Calculated properties

CdRh2Zn [Fm-3m] / DFT-PBEsol / bulk modulus 178 GPa
NiAu$_{2}$ [No. 139] / DFT-PBEsol / bulk modulus 187 GPa
Pb$_{2}$CdSSe$_{2}$ [No. 44] / DFT (LDA) / bulk modulus 65 GPa
Hg$_{6}$S$_{3}$SeTe$_{2}$ [No. 156] / DFT-PBEsol / bulk modulus 50 GPa
NaSrSb [No. 216] / PET-OMAD-S (machine-learned potential) / bulk modulus 22 GPa
Al$_{4}$N$_{2}$PSb [No. 6] / DFT-PBEsol / bulk modulus 108 GPa
Mo3Ag [P2/m] / DFT-PBEsol / bulk modulus 211 GPa
Ga$_{4}$TeSe$_{2}$S [No. 6] / HSE06+D3(BJ) / bulk modulus 36 GPa
La2Zr2O5Te2 [I4/mmm] / DFT-PBEsol / bulk modulus 79 GPa
Ca$_{2}$AgIn [No. 225] / SevenNet-0 (machine-learned potential) / bulk modulus 37 GPa
Hf$_{2}$AlSiGe [No. 44] / DFT-HSE06 / bulk modulus 137 GPa
PdAu4Sn [C2/m] / SevenNet-l3i5 (machine-learned potential) / bulk modulus 113 GPa
CaSn$_{2}$As [No. 123] / DFT-PBEsol / bulk modulus 54 GPa
Hf$_{2}$Pt$_{2}$S$_{2}$Te$_{5}$Se [No. 8] / DFT-r2SCAN / bulk modulus 24 GPa
Zr$_{3}$Ni [No. 123] / DFT-HSE06 / bulk modulus 116 GPa
MoWTi2Si2Ge6 [C2] / DFT-PBEsol / bulk modulus 158 GPa